Simulation summary

r2SCAN gives tetragonal V7Ni (space group I4/mmm) a density ρ of 6.726 g/cm³, an average distance from each atom to its closest neighbor of 2.530 Å, a unit-cell edge length a of 4.162 Å, a c of 11.84 Å and an average distance from the Ni site to its 8 nearest neighbors of 2.557 Å.
When AlSb (zincblende, F-43m) is measured, the density is 4.3 g/cm³ (300 K). PBEsol gives rock-salt AlSb (space group Fm-3m) a density ρ of 5.331 g/cm³, an average distance from each atom to its closest neighbor of 2.851 Å, a unit-cell edge length a of 5.701 Å and a min. NN distance for Al of 2.851 Å.
rVV10 gives monoclinic C8H8BrNS2 (space group P21) a density ρ of 1.827 g/cm³, an average distance from each atom to its closest neighbor of 1.248 Å, a unit-cell edge length a of 3.904 Å, a b lattice parameter of 9.573 Å, a c of 12.76 Å and an angle β between the conventional lattice vectors a and c of 90.88 degrees.
r2SCAN gives orthorhombic Ti2TaCo (space group Ama2) a density ρ of 9.215 g/cm³, an average distance from each atom to its closest neighbor of 2.538 Å, a unit-cell edge length a of 4.915 Å, a b lattice parameter of 7.020 Å, a c of 7.011 Å and an average distance from the Co site to its 12 nearest neighbors of 2.765 Å.
r2SCAN gives Ti6RuRh (space group I4/mmm) a density ρ of 6.472 g/cm³, an average distance from each atom to its closest neighbor of 2.697 Å, a unit-cell edge length a of 4.324 Å, a c of 13.48 Å and an average distance from the Ti site to the atoms in its nearest-neighbour shell of 2.904 Å.
r2SCAN gives orthorhombic Zr2NiSi2 (space group Immm) a density ρ of 6.195 g/cm³, an average distance from each atom to its closest neighbor of 2.497 Å, a unit-cell edge length a of 3.681 Å, a b lattice parameter of 5.223 Å, a c of 8.292 Å and an average distance from the Ni site to its 4 nearest neighbors of 2.303 Å.
HSE06 gives trigonal CsSnBiBr6 (space group P-31c) a density ρ of 3.845 g/cm³, an average distance from each atom to its closest neighbor of 2.980 Å, a unit-cell edge length a of 7.626 Å and a c of 16.12 Å.
r2SCAN predicts that rhombohedral LiAg2PCl6 (space group R3) has a density ρ of 2.369 g/cm³, an average distance from each atom to its closest neighbor of 2.204 Å, a unit-cell edge length a of 7.050 Å, a c of 22.78 Å and an average distance from the P site to its 6 nearest neighbors of 2.777 Å.
Measurements on BN (cubic (β), F-43m) find a density of 3480 kg/m³. HSE06 gives BN (space group P42/mnm) a density ρ of 3.379 g/cm³, an average distance from each atom to its closest neighbor of 1.531 Å, a unit-cell edge length a of 4.389 Å, a c of 2.533 Å and an average distance from the N site to its 4 nearest neighbors of 1.559 Å.
PBEsol gives Mn2Mo (space group P63/mmc) a density ρ of 9.526 g/cm³, an average distance from each atom to its closest neighbor of 2.429 Å, a unit-cell edge length a of 4.652 Å, a c of 7.658 Å and an average distance from the Mn site to its 6 nearest neighbors of 2.344 Å.
r2SCAN+D3(BJ) gives ScIn2S4 (space group R-3m) a density ρ of 3.978 g/cm³, an average distance from each atom to its closest neighbor of 2.510 Å, a unit-cell edge length a of 3.876 Å, a c of 38.78 Å and an average distance from the S site to the atoms in its nearest-neighbour shell of 2.553 Å.
PBEsol gives cubic Rb3CrTe4 (space group I-43m) a density ρ of 4.310 g/cm³, an average distance from each atom to its closest neighbor of 2.858 Å, a unit-cell edge length a of 8.577 Å and an average distance from the Te site to the atoms in its nearest-neighbour shell of 2.472 Å.
r2SCAN predicts that NbWB2 (space group Amm2) has a density ρ of 11.43 g/cm³, an average distance from each atom to its closest neighbor of 2.115 Å, a unit-cell edge length a of 3.124 Å, a b lattice parameter of 3.230 Å, a c of 8.589 Å and an average distance from the W site to its 7 nearest neighbors of 2.389 Å.
r2SCAN predicts that tetragonal TaCo3Si5 (space group I-4m2) has a density ρ of 6.871 g/cm³, an average distance from each atom to its closest neighbor of 2.344 Å, a unit-cell edge length a of 3.836 Å, a c of 16.36 Å and an average distance from the Ta site to its 4 nearest neighbors of 2.400 Å.
PBEsol gives orthorhombic RuCoNi2Al4 (space group Amm2) a density ρ of 6.653 g/cm³, an average distance from each atom to its closest neighbor of 2.474 Å, a unit-cell edge length a of 2.964 Å, a b lattice parameter of 5.695 Å, a c of 11.39 Å and an average distance from the Ru site to its 14 nearest neighbors of 2.683 Å.
r2SCAN predicts that Ga4SSe5 (space group C2/m) has a density ρ of 5.423 g/cm³, an average distance from each atom to its closest neighbor of 2.504 Å, a unit-cell edge length a of 16.00 Å, a b lattice parameter of 3.695 Å, a c of 7.586 Å and an angle β between the conventional lattice vectors a and c of 105.5 degrees.
In experiments on USb (Fm-3m), the density is 9.98 g/cm³ (NaCl type) and a = 6.19 Å (NaCl type, x-ray diffraction). PBEsol gives USb (space group Fm-3m) a density ρ of 10.57 g/cm³, an average distance from each atom to its closest neighbor of 3.046 Å, a unit-cell edge length a of 6.091 Å and an average distance from the Sb site to its 6 nearest neighbors of 3.046 Å.
PBEsol gives rhombohedral Ag4In (space group R-3m) a density ρ of 10.14 g/cm³, an average distance from each atom to its closest neighbor of 2.870 Å, a unit-cell edge length a of 2.979 Å, a c of 34.95 Å and an average distance from the In site to its 12 nearest neighbors of 2.976 Å.
Experiment gives CuAlTe2 (chalcopyrite, I-42d) a density of 5.5 g/cm³. r2SCAN gives tetragonal copper aluminum ditelluride (space group P42/m) a density ρ of 4.425 g/cm³, an average distance from each atom to its closest neighbor of 2.496 Å, a unit-cell edge length a of 6.279 Å, a c of 6.580 Å and an average distance from the Te site to its 3 nearest neighbors of 2.584 Å.
r2SCAN gives monoclinic InScGe2O7 (space group C2) a density ρ of 4.921 g/cm³, an average distance from each atom to its closest neighbor of 1.814 Å, a unit-cell edge length a of 6.662 Å, a b lattice parameter of 8.773 Å, a c of 4.936 Å and an angle β between the conventional lattice vectors a and c of 102.7 degrees.
PBEsol predicts that MnNi3Co2 (space group Amm2) has a density ρ of 9.201 g/cm³, an average distance from each atom to its closest neighbor of 2.431 Å, a unit-cell edge length a of 4.007 Å, a b lattice parameter of 2.431 Å, a c of 12.93 Å and an average distance from the Ni site to its 8 nearest neighbors of 2.449 Å.
PBEsol gives monoclinic Ba2CN2Cl2 (space group C2/m) a density ρ of 3.815 g/cm³, an average distance from each atom to its closest neighbor of 2.206 Å, a unit-cell edge length a of 9.919 Å, a b lattice parameter of 4.524 Å, a c of 7.543 Å and an angle β between the conventional lattice vectors a and c of 97.40 degrees.
r2SCAN predicts that tetragonal Li2HgSiSe4 (space group I-42m) has a density ρ of 4.829 g/cm³, an average distance from each atom to its closest neighbor of 2.394 Å, a unit-cell edge length a of 5.771 Å, a c of 11.53 Å and an average distance from the Li site to its 4 nearest neighbors of 2.522 Å.
r2SCAN predicts that tetragonal MgVF6 (space group P4/mmm) (P4/mmm order with 67% unlike pairs) has a density ρ of 2.817 g/cm³ and an average distance from each atom to its closest neighbor of 1.845 Å.